Simulation summary

HfO2 in Pca21, Mg on Hf's site next to N on O's site, charge +2, spin 1/2, on the O site with 3 Hf at a mean 2.10 Å, about C1 symmetry, nucleus: Hf with 7 O at 2.08 to 2.28 Å, 3.02 Å from the atom with the most spin / r²SCAN on HSE06 geometries (remark: the electron may be partly the host's own; the isotropic part lacks core polarization) / isotropic hyperfine coupling constant of ¹⁷⁷Hf 34.6 MHz / ¹⁷⁷Hf anisotropic hyperfine parameter b (A∥ = a + 2b) 3.16 MHz
HfO₄Zr in #7, complex formed by a Sc-on-Hf substitution and a Ta-on-Hf substitution, polar orthorhombic phase, Hf and Zr in alternate (001) planes, charge -1, spin 1/2, about C1 symmetry, nucleus: Hf with 7 O at 2.04 to 2.27 Å, 3.79 Å from the atom with the most spin / r²SCAN on HSE06 geometries (remark: hardly checked against measurements for such a metal; the isotropic part lacks core polarization) / isotropic hyperfine coupling constant of ¹⁷⁷Hf 2.04 MHz / ¹⁷⁷Hf anisotropic hyperfine parameter b (A∥ = a + 2b) 0.37 MHz